Computed values

RbK2NpBr6 (space group P21/c) | r2SCAN+U | net spin moment 0.40 μB/atom
SrV2(P2O7)2 (space group P-1) | r2SCAN+U | net spin moment 0.19 μB/atom
Rb5UO5 (space group C2/m) | r2SCAN+U | real part of the dielectric function at 633 nm 2.7 | dielectric loss factor ε″ at 633 nm wavelength 0.65
monoclinic PbTeO4 (space group No. 15) | r²SCAN | me* 1.30 m_0